3C-SiC (F-43m), Pt on C's site, charge +1, 1 unpaired electron, no free-carrier scattering, 1e20 defects/cm³
functional: r2SCAN + T-matrix and Boltzmann transport
remark: this method missed its lab check on dopants that give free carriers; leaves out scattering by the defect's spin or reorientation
lattice thermal conductivity at 300 K (with only the defect's mass change): 165 W/(m K)